Calculated properties

| Formula | Symmetry | Functional | Remark | E_form [eV atom⁻¹] | lab value |
|---|---|---|---|---|---|
| monoclinic SiGeF8 | C2/m | DFT (LDA) | doubtful: it relaxed to a cell whose proportions differ from the given one's by over 8% | -2.88 | - |
| rhombohedral Ag-Co compound Ag2Co3 | R-3m | MACE-MPA-0 (machine-learned potential) | - | 0.26 | - |
| Cs2AgInCl6 double perovskite | Fm-3m | SevenNet-0+D3(BJ) (machine-learned potential) | - | -1.57 | - |
| CuO | Fm-3m | DFT (LDA) | - | -0.65 | CuO (monoclinic, C2/c): formation enthalpy -157.3 kJ/mol |